Calculated properties

- regular C-C bond with added 2 H near the interface of SiO2 on the polar faces of 4H-SiC (model 4), interface 1 (SiO2 on the silicon face, (0001), of 4H-SiC), 1.1 Å into the 4H-SiC: r2SCAN (remark: one site in one model; one charge is only metastable; the defect moves or rebonds away from this site; the same calculation in HSE06 missed its lab check) transition level above valence band of 4H-SiC (+2/0) -0.01 eV, transition level above valence band of 4H-SiC (+1/0) -0.60 eV, transition level above valence band of 4H-SiC (0/-1) 3.93 eV, transition level above valence band of 4H-SiC (0/-2) 3.07 eV
- Si0.5Ge0.5(100)-(2×1):F (one F per dimer atom), etch step (*Ge)(*GeF)(*Si)SiF + HF(g) → (*Ge)(*GeF)SiF2 + *SiH (HF breaking the Si-Si back bond), reactant geometry at Si: r(Si–F) = 1.59, r(Si–Si) = 2.35, r(Si–Ge) = 2.39 and 2.47 Å, scissile bond 2.35 Å, A_cell = 1.22 nm²: rev-vdW-DF2//r2SCAN+rVV10 (remark: not checked against measurements; one random arrangement of the alloy) adsorption energy before reaction (negative if bound) -0.52 eV, reaction energy (from the separated reactants to the product) -0.78 eV
- a free-standing (110) film of 6 cation layers cut from tetragonal (P42/nmc) ZrO2, indexed on a 3.6 × 3.6 × 5.2 Å cell, with 1 × (O added as a peroxide) on each face per 26 Å² cell: r2SCAN+rVV10 (remark: not checked against measurements; it may have no barrier to the lower form; only metastable) mean cation Bader charge in cation layer 1 (counted from the surface, mean of both faces) 2.62 e, mean cation Bader charge in cation layer 2 (counted from the surface, mean of both faces) 2.69 e, mean cation Bader charge in cation layer 3 (counted from the surface, mean of both faces) 2.68 e
- rhombohedral BaTiO3 (R3m), As on Ba's site: r2SCAN with HSE06 band edges (remark: the host's gap is unsure) transition level above valence band (+3/+1) 0.44 eV, transition level below conduction band (+3/+1) 3.52 eV
- amorphous multicomponent oxide with In, Ga and Zn cations in a mole ratio of 2:2:1, O atom (of a hydroxyl; neighbours Ga at 1.82 Å (which has 4 O), In at 2.13 Å (6 O); H at 1.010 Å; 1.01 Å from the defect) at interstitial H (charge +1; as a hydroxyl; nearest metals Ga at 2.3 Å, Ga at 2.3 Å, Zn at 2.4 Å, Zn at 2.5 Å and In at 2.6 Å): LAK on r2SCAN geometries (remark: such values missed their lab check; a learned potential made the glass; includes a lasting rearrangement of the glass) quadrupole coupling C_Q of ¹⁷O 5.02 MHz, field-gradient asymmetry η 0.54
- amorphous multicomponent oxide with In, Ga and Zn cations in a mole ratio of 3:1:1, O atom (bonded to 3 In and 1 Zn; 1.70 Å from the defect) at an O vacancy (charge +2; the missing O was bonded to 2 In and 2 Zn; nearest metals In at 2.2 Å, In at 2.3 Å, Zn at 2.4 Å, Zn at 2.8 Å and Zn at 3.0 Å): HSE06 on r2SCAN geometries (remark: such values missed their lab check; a learned potential made the glass) quadrupole coupling C_Q of ¹⁷O 2.99 MHz
- reaction Rh(Cp)* → Rh(cyclo[CCHCHCHCH])* + H* on Rh(111): r2SCAN+rVV10//rev-vdW-DF2 (remark: the same calculation in rev-vdW-DF2 missed its lab check; the slab's lower magnetic state isn't used) activation barrier from the adsorbed reactant 1.13 eV
- an isolated pair of neutral V and In atoms, lowest electronic state found, classical scattering by the repulsive part of the potential, by centre-of-mass energy: scalar-relativistic MP2 (remark: not checked against measurements; less sure, as one determinant describes the pair poorly) momentum-transfer cross section (at 100 eV) 4.44 Å², momentum-transfer cross section (at 300 eV) 2.66 Å², momentum-transfer cross section (at 1000 eV) 1.42 Å², momentum-transfer cross section (at 3000 eV) 0.739 Å²
- interstitial H near the interface of Al2O3 on As-terminated In0.5Ga0.5As(001), 0.3 Å into the amorphous Al2O3 from interface 2, the lower As-terminated (001) face of In0.5Ga0.5As against Al2O3, bonded to 1 O at charge +1, bonded to 2 Al at charge -1: HSE06 (remark: one site in one model; one charge is only metastable; includes a wider rearrangement of the stack; the H stays a proton, with its electrons on the stack's own atoms; this method missed its lab check) vertical level above valence band of In0.5Ga0.5As (charge 0 to +1) 0.47 eV, relaxation energy after the vertical transition (charge 0 to +1) 0.37 eV, mass-weighted displacement ΔQ between the charge states (+1/0) 6.6 amu^½ Å
- silicon nitride wet-etch step in which water, aided by H2SO4, cleaves the Si-N bond of the model cluster Si(OH)3-NH2 in aqueous solution, 3 additional explicit water molecules, 1 M preassociated etchant, associative pathway: PBE0-D3(BJ)/SMD//B3LYP-D4 (remark: this method missed its lab check; the change with temperature is unreliable; ωB97M-V's Si-N barriers are far below those from measured etch rates) log10 of the Eyring rate per bond in s⁻¹ (80 °C, 1 mol/L of preassociated etchant) 8.3, log10 of the Eyring rate per bond in s⁻¹ (160 °C, 1 mol/L of preassociated etchant) 9.3
- gas-phase electron-impact dissociative ionization IrI(CO)2 + e⁻ → CO⁺ + IrI(CO) + 2e⁻: B2GP-PLYP-D3(BJ)//ωB97X-D3(BJ) (remark: not checked against measurements; includes a large, rough spin-orbit shift; a ground state's spin is unsure) thermochemical threshold energy at 0 K 16.85 eV
- amorphous multicomponent oxide with In, Ga and Zn cations in a mole ratio of 5:1:6, O atom (bonded to 2 In and 2 Zn; 2.42 Å from the defect) at an O vacancy (charge +2; the missing O was bonded to 4 In; nearest metals In at 1.7 Å, In at 2.1 Å, In at 2.3 Å, In at 2.5 Å and Zn at 3.2 Å): LAK on r2SCAN geometries (remark: such values missed their lab check; a learned potential made the glass; includes a lasting rearrangement of the glass) quadrupole coupling C_Q of ¹⁷O 1.95 MHz
- amorphous SiO2 film surface with an areal OH density of 4.1/nm², bis(ethylcyclopentadienyl)ruthenium adsorbed on a full inhibitor layer of butyl(dimethylamino)dimethylsilane (bound by SiMe2(nBu)(NMe2) + H* → SiC6H15* + C2H7N; 2.1 per nm²), at a gas pressure of 10 Pa, in a 1.45 nm² simulation cell: transition-state theory on HSE06-D3(BJ)//r2SCAN+rVV10 (remark: not checked against measurements; one patch of a glass that a learned potential made; the slab has a lower form; with estimated vibrations) log10 of the equilibrium fractional coverage by the intact molecule, ignoring reactions (250 °C) -7.7
- neutral Ne atom interacting with a neutral Os atom in vacuum, pair energy minus the sum of the isolated-atom energies, lowest state found: scalar-relativistic PBE0 (remark: not checked against measurements; lacks spin-orbit coupling, which matters here) interaction energy (2.6 Å apart) 0.225 eV, interaction energy (2.8 Å apart) 0.126 eV, interaction energy (3 Å apart) 0.067 eV
- Pt (Fm-3m, No. 225), freestanding 0.23 nm (111) film, 1-atomic-layer slab: RPBE on rescaled PBEsol geometries (remark: this method missed its lab check on elements' work functions) work function 6.47 eV
- gas-phase dissociative ionization e⁻ + Te(OMe) → Te + OCH3⁺ (rearranged) + 2 e⁻: r2SCAN-D4//ωB97X-D3(BJ) (remark: not checked against measurements) thermochemical threshold energy at 0 K 9.46 eV